Calculated properties

[Cu(OH)4]⁻(aq) (S = 0 state in square-planar geometry) was studied in B3LYP-D4/C-PCM with 12 explicit outer waters, where its mean bond length from Cu to hydroxide equals 1.837 Å, its mean number of hydrogen bonds donated to the outer waters equals 2.7 and its mean number of hydrogen bonds accepted from the outer waters equals 7.

the neutral complex [Cu(OH)2(H2O)3] in water (square pyramidal, doublet) was studied in B3LYP-D4/C-PCM with 12 explicit outer waters, where its mean bond length from Cu to hydroxide equals 1.936 Å, its mean bond length from Cu to water equals 2.187 Å, its mean number of hydrogen bonds donated to the outer waters equals 7.5 and its mean number of hydrogen bonds accepted from the outer waters equals 5.5.

Within B3LYP-D4/C-PCM with 12 explicit outer waters, [Cu(OH)3(H2O)]⁻(aq) (square planar, doublet) is found to have a mean bond length from Cu to hydroxide of 1.943 Å, a mean bond length from Cu to water of 2.053 Å, a number of hydrogen bonds donated to the outer waters of 3 and a number of hydrogen bonds accepted from the outer waters of 6.